r²SCAN predicts that tetragonal Sc2CoRh (P4/mmm) has a formation energy of -0.69 eV per atom.
r²SCAN gives Mg3ZrPd4 (P4/mmm) a field gradient Vzz (Zr) of -4.19 ×10²¹ V/m², a field gradient's asymmetry (Zr) of 0.00, a quadrupole coupling size (Zr) of 17.8 MHz and a highest NQR line (Zr) of 5.35 MHz.
HSE gives trigonal Tl3Mg2VF9 (P-3m1) a calculated band gap of 2.90 eV.
r²SCAN gives tetragonal KLiFe2P2 (P4mm) a nearest neighbours (Fe–P) of 2.30 Å, a nearest neighbours (Li–Fe) of 2.66 Å and a nearest neighbours (K–P) of 3.23 Å.